Calculated properties

Formula & Symmetry & Case & Theory & Vacuum work function [eV] \\
\hline
CoGe₂Ti₂ & P4/mbm, No. 127 & (100) face, thickness t = 12.1 Å & r2SCAN+rVV10 & 4.07 \\
Mn₆MoTi₅ & - & (001) thin film, t_film ≈ 12 Å, surface ∥ parent {110}_cubic & AM05 & 4.14 \\
GeRhY & Pnma, No. 62 & (110) face, thickness t = 9.1 Å & DFT (LDA) & 3.89 \\
InScZr & P6₃/mmc, No. 194 & (101̄0) face, thickness t = 17.3 Å & DFT (r2SCAN) & 3.62 \\